Computed values

optB88-vdW on rev-vdW-DF2 geometries gives an ordered monolayer of the carboxylic acid C7HF5O2 (R-COOH → RCOO* + H*, R = pentafluorophenyl, H* on a surface anion) on bare monoclinic HfO2(-111) substrate (2.29 × 10¹⁴ molecules/cm², 1 per cell) (remark: this kind of calculation missed its lab check; such changes were mostly too negative) a surface-dipole contribution to the work function change on coating (vacuum-level step, no band bending) of -0.57 eV.

harmonic transition-state theory on r2SCAN+rVV10//rev-vdW-DF2 predicts that the reaction Rh(acac)(cod)* + O* → Rh(cod)* + CH3C(O)2CHC(CH3)O* on Rh(211) precovered with 7.9 O per nm² (1.78 nm² cell, acac: acetylacetonate, cod: 1,5-cyclooctadiene) (remark: the same calculation in rev-vdW-DF2 missed its lab check on clean surfaces' barriers; the surface itself rearranges; the layer rearranges into a higher form than its reference, and a lower one may exist; only an estimate, as no saddle converged; the slab's lower magnetic state isn't used; may be too fast, as any rise to the separated fragments isn't counted) has a log10 of the forward reaction rate per site in s⁻¹ at unit coverages and 200 °C of 0.1, a log10 of the forward reaction rate per site in s⁻¹ at unit coverages and 300 °C of 2.4 and a log10 of the forward reaction rate per site in s⁻¹ at unit coverages and 400 °C of 4.0.